r2SCAN run on complex of a Ga vacancy and added H near the a-HfO₂/a-InGa₃Zn₂O₈ heterointerface, in the amorphous InGa₃Zn₂O₈, 3.0 Å away from interface 1 (remark: one site in one model; shallow levels aren't counted; the passivant doesn't stay bonded at the defect; includes a wider rearrangement of the stack; its depth differs with its charge) finished: stable charge with the Fermi level at the VBM of amorphous InGa3Zn2O8 = 1 e, stable charge with the Fermi level at the CBM of amorphous InGa3Zn2O8 = -2 e
TASK run on an O vacancy with added H near the interface of amorphous Al2O3 on amorphous InGa3Zn2O8, 2.6 Å into the amorphous InGa3Zn2O8 from interface 1 (remark: one site in one model; shallow levels aren't counted; the passivant doesn't stay bonded at the defect; includes a wider rearrangement of the stack) finished: stable charge with the Fermi level at the VBM of amorphous InGa3Zn2O8 = 3 e, stable charge with the Fermi level at the CBM of amorphous InGa3Zn2O8 = 1 e